O at the Σ11 symmetric tilt grain boundary of bcc Mo with boundary plane (332) and tilt axis [1-10] (one solute atom per 0.93 nm²) was studied in r²SCAN (remark: this method missed its lab check), where its segregation energy from an interstitial site in bulk Mo (negative if bound) (most stable site) equals -2.60 eV.
O segregant at the coincidence interface between Mo(110) and β-Si₃N₄(0001) (one solute atom per 1.05 nm², matched at 15:2 surface cells, rotated by 19.5°, Si3N4 strained by 3.6% and 1.5%) was studied in r²SCAN (remark: not checked against measurements; an idealized interface, with no sites tried inside the Si3N4), where its segregation energy from an interstitial site in bulk Mo (negative if bound) (most stable site) equals -3.07 eV.
Within r²SCAN, C-segregated Mo(110)/Ru(0001) coincidence interface (most stable interstitial site, one solute atom per 1.05 nm², matched at 15:16 surface cells, rotated by 24.7°, Ru strained by 3% and 0.9%) (remark: not checked against measurements; an idealized interface, with no sites tried inside the Ru) is found to have a segregation energy from an interstitial site in bulk Mo (negative if bound) of -1.24 eV.
Within r²SCAN, the H atom at the Mo/Ta coincidence interface with Mo(110) ∥ bcc Ta(110) (most stable interstitial site, one solute atom per 0.63 nm², matched at 9:8 surface cells, rotated by 19.5°, Ta strained by 1.1% and 1.1%) (remark: not checked against measurements; an idealized interface, with no sites tried inside the Ta; an atom of the conductor has entered the other material) is found to have a segregation energy from an interstitial site in bulk Mo (negative if bound) of -0.72 eV.
Within PBEsol, interfacial C in the Mo(110)/Al₂O₃(0001) coincidence interface (alpha polymorph of Al₂O₃, Al-terminated) (one solute atom per 0.77 nm², matched at 11:4 surface cells, rotated by 7.1°, Al2O3 strained by 2.4% and -3.9%) (remark: not checked against measurements; an idealized interface, with no sites tried inside the Al2O3; the cell's two interfaces act on each other across the thin layer) is found to have a segregation energy from an interstitial site in bulk Mo (negative if bound) (most stable site) of -1.80 eV.
B at the coincidence interface of Mo(110) with N-terminated TiN(111) (one solute atom per 0.98 nm², matched at 14:13 surface cells, rotated by 0.8°, TiN strained by 0.2% and -2.7%) was studied in RPBE (remark: not checked against measurements; an idealized interface, with no sites tried inside the TiN), where its segregation energy from an interstitial site in bulk Mo (negative if bound) (most stable site) equals -1.45 eV.
H segregant at the Ta-terminated Mo(110)/WC-type TaN(0001) coincidence interface (most stable interstitial site, one solute atom per 1.05 nm², matched at 15:14 surface cells, rotated by 0.4°, TaN strained by 1.4% and -0.7%) was studied in r²SCAN (remark: not checked against measurements; an idealized interface, with no sites tried inside the TaN), where its segregation energy from an interstitial site in bulk Mo (negative if bound) equals -0.82 eV.
Within r²SCAN, C at the coincidence interface of Mo(110) with O-terminated α-quartz SiO2(0001) (one solute atom per 1.19 nm², matched at 17:6 surface cells, rotated by 4.7°, SiO2 strained by -0.9% and -4.3%) (remark: not checked against measurements; an idealized interface, with no sites tried inside the SiO2; the partner has distorted) is found to have a segregation energy from an interstitial site in bulk Mo (negative if bound) (most stable site) of -1.36 eV.
Within r²SCAN, C-segregated Mo(110)/Ti(0001) coincidence interface (one solute atom per 1.05 nm², matched at 15:14 surface cells, rotated by 0.4°, Ti strained by 1.4% and -0.6%) (remark: not checked against measurements; an idealized interface, with no sites tried inside the Ti; the partner has distorted) is found to have a segregation energy from an interstitial site in bulk Mo (negative if bound) (most stable site) of -2.74 eV.
boron at the coincidence-lattice interface between Mo(110) and the Si-terminated (111) face of cubic 3C-SiC (one solute atom per 0.84 nm², matched at 6:5 surface cells, rotated by 19.5°, SiC strained by 2.3% and 0.2%) was studied in RPBE (remark: not checked against measurements; an idealized interface, with no sites tried inside the SiC), where its segregation energy from an interstitial site in bulk Mo (negative if bound) (most stable site) equals -1.89 eV.